DFT results

compound, case, functional, remark, "direct multiphonon hole capture cross-section at 300 K, charge state +1 [cm²]", "direct multiphonon hole capture cross-section at 150 K, charge state +1 [cm²]", "direct multiphonon hole capture cross-section at 450 K, charge state +1 [cm²]", "nonradiative hole capture coefficient at 300 K, direct multiphonon emission, for a centre initially in charge state +1 [cm³/s]", "local Arrhenius activation energy of the cross-section for capturing a hole at charge +1, near 300 K [eV]"
wurtzite GaN, "Fe_Ga–N_i, net magnetization 4 μB (q = +2), 3 μB (q = +1)", HSE06 + one-dimensional multiphonon theory, "may be a broken-symmetry spin state; other routes probably dominate; such values missed their lab check badly, and real capture can be far faster", 1.8e-20, 5.6e-22, 9.5e-20, 1.8e-13, 0.12